DFT results

r2SCAN+rVV10 predicts that the reaction MoO2Cl* → MoO2* + Cl* (further dissociation; following MoO2Cl2 → MoO2Cl* + Cl*; the grafted Mo is bonded to four Co of the surface) on clean Co(0001) (periodic surface cell, 0.84 nm²) (remark: not checked against measurements) has a reaction energy of 0.51 eV.

r2SCAN+rVV10 gives the etch step (*O)Si(OH)3 + H2O(g) + H2O(g) → *OH + H2O(g) + Si(OH)4(g) (H2O breaking the last Si-O back bond, with a second H2O as the proton's relay; once the site has reacted with 2 H2O) on α-cristobalite SiO2(101) with 4.9 single silanols per nm² (1.63 nm² cell) (remark: not checked against measurements) a co-adsorption energy of both molecules before reaction (negative if bound) of -1.53 eV, a reaction energy (from the separated reactants to the separated products) of 0.74 eV, a reaction energy (from the separated reactants to the separated products, at the best site found) of 0.66 eV, a reaction energy (from the separated reactants to the adsorbed products, before desorption) of -1.18 eV and a desorption energy of both gaseous products of 1.92 eV.

transition-state theory on optB88-vdW//r2SCAN+rVV10 predicts that the reaction [C4H7O]* + Mo(PhEt)2 → [C4H7O]Mo(PhEt)* + PhEt (Mo(PhEt)2 = bis(ethylbenzene)molybdenum) at a full inhibitor layer of butanal (bound by butanal → C4H7O* + ½ H2; 4.0 per nm²), less one molecule per cell, on clean W(110) (10 Pa gas pressure, 1.48 nm² cell) (remark: not checked against measurements; from a constrained structure, not a true saddle; the true top may be higher; with estimated vibrations) has a log10 of the net rate per site in s⁻¹, ignoring competing reactions (150 °C) of -7.1, a log10 of the net rate per site in s⁻¹, ignoring competing reactions (250 °C) of -6.3 and a log10 of the net rate per site in s⁻¹, ignoring competing reactions (350 °C) of -5.7.

HSE06 on r2SCAN+rVV10 geometries predicts that V-doped 2H-WS2 (P63/mmc) with 4.17% of W sites substituted (7.7×10²⁰ cm⁻³) (bulk layered material, ordered neutral dopants, lattice constants fixed at pristine r2SCAN+rVV10 values, SOC neglected) (remark: not checked against measurements) has a Fermi level below the valence band edge (undoped host with as many holes in rigid bands) of 0.454 eV and a density of states at the Fermi level (undoped host with as many holes in rigid bands) of 2.9e+21 per eV per cm³.

r2SCAN-D4/SMD//B3LYP-D4 predicts that the aqueous reaction HBr + Sn(OH)3(OSn(OH)3) → SnBr(OH)3 + Sn(OH)4 (undissociated molecules at 1 mol/L in pure water, no explicit solvent) (remark: checked against only a few measurements) has a Gibbs energy of reaction at 25 °C of -78.8 kJ/mol.

PBEsol with spin–orbit coupling + Landauer transport gives the fcc Ir(111)–C40 TaSi2(0001) contact (bottom-to-top order, commensurate at 3:1 surface unit cells, ≤0.7% strain, close-packed directions aligned) (remark: the same calculation in r2SCAN missed its lab check on sharp joins of pure metals; an idealized interface) a specific resistance of 2.32 fΩ m², a mean electron reflection probability (incident from the lower Ir) of 86.3 %, a mean electron reflection probability (incident from the upper TaSi2) of 27.8 % and a Landauer conductance per area of 0.2460 ×10¹⁵ S/m².

scalar-relativistic CCSD(T) predicts that an isolated system of one neutral technetium atom and one neutral ruthenium atom (lowest electronic state found, classical scattering, repulsive part of the potential, vs. center-of-mass energy) (remark: not checked against measurements; less sure, as one determinant describes the pair poorly) has a momentum-transfer cross section (at 100 eV) of 4.39 Å², a momentum-transfer cross section (at 300 eV) of 2.99 Å², a momentum-transfer cross section (at 1000 eV) of 1.78 Å² and a momentum-transfer cross section (at 3000 eV) of 0.956 Å².

HSE06 on r2SCAN geometries gives a Ga atom (bonded to 4 O; 3.82 Å from the defect) at interstitial H (charge -1; as H on metal; nearest metals In at 1.8 Å, Ga at 2.8 Å, In at 3.1 Å, In at 3.1 Å and Zn at 3.2 Å) in amorphous InGaZnO4 of low density (4.75 g/cm³) (remark: such values missed their lab check; a learned potential made the glass; usually not the lowest form at this charge) a quadrupole coupling C_Q of ⁷¹Ga of -11.5 MHz.

r2SCAN+rVV10 gives the etch step CHF3(g) → CHF2 (on 1 Au) + F (on 2 Au) (CHF3 breaking its C-F bond) on bare Au(111) (1.16 nm² cell) (remark: a structure isn't fully relaxed) a F-C distance at the transition state (a bond that the reaction breaks) of 2.11 Å and a lower bound on the transition state's imaginary frequency of 434 cm-1.

transition-state theory on r2SCAN+rVV10 predicts that the reaction O-H* + RuCpEt(CO)2 → O-Ru(C5H5)(CO)2* + C2H6 (RuCpEt(CO)2 = dicarbonyl(cyclopentadienyl)(ethyl)ruthenium) on OH- and NH-terminated β-Si3N4(0001) (6.0 OH/nm², 6.0 NH/nm²) (10 Pa gas pressure, 1.50 nm² cell) (remark: this method missed its lab check on sticking probabilities; the slab has a lower form) has a log10 of the net rate per site in s⁻¹, ignoring competing reactions (150 °C) of -8.7, a log10 of the net rate per site in s⁻¹, ignoring competing reactions (250 °C) of -7.2, a log10 of the net rate per site in s⁻¹, ignoring competing reactions (350 °C) of -6.3 and a log10 of the net rate per site in s⁻¹, ignoring competing reactions (450 °C) of -5.5.

transition-state theory on HSE06-D3(BJ)//r2SCAN+rVV10 gives the reaction [C4H10O3P]H* + MoO2Cl2 → [C4H10O3P]MoO2Cl* + HCl at a full inhibitor layer of butylphosphonic acid (bound by BuPO3H2 + OH* → PC4H10O3* + H2O; 4.5 per nm²) on hydroxylated m-ZrO2(-111) slab carrying 4.5 bridging OH per nm² (10 Pa gas pressure, 1.33 nm² cell) (remark: not checked against measurements; a chelated product may be lower; an unconfirmed saddle; the reference layer relaxed to a lower form; the separated products may be too high; with estimated vibrations) a log10 of the net rate per site in s⁻¹, ignoring competing reactions (250 °C) of -2.7, a log10 of the net rate per site in s⁻¹, ignoring competing reactions (400 °C) of -2.1 and a log10 of the net rate per site in s⁻¹, ignoring competing reactions (550 °C) of -1.7.

one-shot HSE06 on r2SCAN+rVV10 orbitals and geometries gives a substrate-free HfO2 film 6 cation layers thick, cut parallel to the (-111) plane of the monoclinic P21/c crystal (barium doping in the second cation plane, 1 Ba in place of Hf plus 1 O vacancy per 44 Å², bare surfaces) (remark: not checked against measurements) a solution energy (taking up rock-salt BaO and giving off monoclinic HfO2) of 1.874 eV per Ba.

r2SCAN+rVV10 predicts that the reaction Si2H6(g) → Si2H5* + H* (dissociative adsorption) at the two atoms of one dimer (bare Si and bare Si) on bare Si(001)-2×1 surface with one Ga atom buried just below the reaction site (periodic surface cell, 2.36 nm²) has a length of the new Si-Si bond in the product of 2.34 Å and a length of the new H-Si bond in the product of 1.49 Å.

DFT (LDA) gives t-Hf0.5Zr0.5O2:Ca (P42/nmc) with 3.12% Ca on the cation sublattice and 1.56% charge-compensating V_O on the O sublattice (on a (001) polar-phase template at -2% epitaxial strain, in its own energetically favored orientation, one Zr16Hf15CaO63 quasirandom configuration) (remark: the same calculation in r2SCAN+rVV10 missed its lab check) a mean static permittivity (at fixed strain) of 41.8, a static permittivity normal to the film (at fixed strain, with its fourfold axis along the film's normal) of 20.3, a lowest principal static permittivity (at fixed strain) of 20.2, a middle principal static permittivity (at fixed strain) of 45.1 and a highest principal static permittivity (at fixed strain) of 60.0.

DFT (PBEsol) predicts that HfO2 in the polar orthorhombic Pca2_1 structure with Y replacing 6.25% and Gd replacing 6.25% of the cations, charge-balanced by vacancies on 3.12% of the O sites (fully relaxed, single Hf28Y2Gd2O62 SQS) has a mean static permittivity (at fixed strain) of 23.2, a static permittivity along the long axis a (at fixed strain) of 20.3, a static permittivity along b (at fixed strain) of 23.8 and a static permittivity along the polar axis c (at fixed strain) of 25.4.

RPBE//rev-vdW-DF2 gives the reaction CH3CHNCH3* → CH3CNCH3* + H* on Si-terminated IrSi(011) (axes b < a < c) an activation barrier from the adsorbed reactant of 0.53 eV and an energy of the transition state relative to the gas-phase reactant of -0.19 eV.

r2SCAN+rVV10 gives a vacuum-separated Hf0.5Zr0.5O2 (101) slab containing 8 cation planes and constructed from the non-centrosymmetric orthorhombic structure (space group Pca2_1) (polar c axis, alternating Hf and Zr planes, relaxed in-plane lattice parameters, as-cut areas used, clean surfaces labeled by the as-cut polarization) (remark: not checked against measurements; the film left that phase as it relaxed, and what it became depends on the search) a mean cation Bader charge in cation layer 1 (counted from the polarization's positive face) of 2.59 e, a mean cation Bader charge in cation layer 2 (counted from the polarization's positive face) of 2.66 e, a mean cation Bader charge in cation layer 3 (counted from the polarization's positive face) of 2.66 e, a mean cation Bader charge in cation layer 4 (counted from the polarization's positive face) of 2.66 e, a mean cation Bader charge in cation layer 5 (counted from the polarization's positive face) of 2.66 e and a mean cation Bader charge in cation layer 6 (counted from the polarization's positive face) of 2.66 e.

ωB97M-V//ωB97X-D3(BJ) predicts that the gas-phase oxidative addition Ir(acac)(CO)2 + CH3OH → IrH(CH3O)(acac)(CO)2 (acac: acetylacetonate) (remark: this method missed its lab check on activation energies) has an activation enthalpy at 298 K (from separated reactants, singlet path) of 170.0 kJ/mol.

DFT (PBEsol) predicts that wurtzite AlN with 16.7% Mg and 16.7% Zr on the cation sublattice ((0001)-oriented film at +1% biaxial strain, single Al32Mg8Zr8N48 special quasirandom structure, monodomain) (remark: not checked against measurements) has an elastic constant C11 of 279 GPa, an elastic constant C12 of 130 GPa, an elastic constant C13 of 119 GPa, an elastic constant C33 of 183 GPa and an elastic constant C44 of 96 GPa.

r2SCAN+rVV10 gives anatase TiO2 with 1 Ti replaced by Ge in a supercell of 8 formula units (space group P-42m, zero stress) (remark: not checked against measurements) a share of O in the valence band edge of 0.96 and a share of Ti in the conduction band edge of 0.98.

r2SCAN-D4//ωB97X-D3(BJ) predicts that gaseous SbI2⁻ (triplet, anion of: antimony diiodide) (remark: a ground state's spin is unsure) has an electronic energy of the singlet relative to the triplet of 0.19 eV.

transition-state theory on r2SCAN+rVV10 gives the reaction C2H5O* + H2O → EtOH + OH* at a full inhibitor layer of ethanol (bound by EtOH → C2H5O* + ½ H2; 5.7 per nm²) on bare Ru(0001) (1.57 nm² cell, gas at 10 Pa) (remark: this method missed its lab check on layers' densities and losses; a barrierless path may exist; includes a rearrangement of the surface; the loss may only thin the layer) a log10 of the net rate per site in s⁻¹, ignoring competing reactions (150 °C) of 0.8, a log10 of the net rate per site in s⁻¹, ignoring competing reactions (250 °C) of 1.8, a log10 of the net rate per site in s⁻¹, ignoring competing reactions (350 °C) of 2.4 and a log10 of the net rate per site in s⁻¹, ignoring competing reactions (450 °C) of 2.8.

RPBE//rev-vdW-DF2 predicts that the transfer of the cyclo[C(CHCH3)CHCHCHCH] ligand from Rh(cyclo[C(CHCH3)CHCHCHCH])(chd)* to the Rh(111) surface, leaving Rh(chd)* (chd: 1,3-cyclohexadiene) (remark: the barrier may be far too high, as the path may not begin at the reactant's lowest pose; the saddle is mainly another motion than the bond's breaking) has an activation barrier from the adsorbed reactant of 0.81 eV.

r2SCAN+rVV10 gives a vacuum-separated HfO2 (001) slab containing 2 cation planes and constructed from the non-centrosymmetric orthorhombic structure (space group Pca2_1) (polar along c, 1 F⁻_ads (positive face) and 1 F_O (negative face) per 26 Å² surface cell, polarity labels refer to the as-cut slab) (remark: not checked against measurements; the film left that phase as it relaxed, and what it became depends on the search) a mean bond length of F bound to 2 cations (at the polarization's negative face) of 2.12 Å, a mean Bader charge of F bound to 2 cations (at the polarization's negative face) of -0.74 e, a mean bond length of O bound to 2 cations (at the polarization's negative face) of 1.96 Å, a mean Bader charge of O bound to 2 cations (at the polarization's negative face) of -1.20 e, a mean bond length of O bound to 3 cations (at the polarization's negative face) of 2.10 Å and a mean Bader charge of O bound to 3 cations (at the polarization's negative face) of -1.30 e.